At the PBE level, ordered PbZr₀.₅Ti₀.₅O₃ (space group Amm2) (-0.75% (001) biaxial strain) (remark: doubtful) shows a direction-averaged hole mass mh (harmonic mean) of 0.616 mₑ.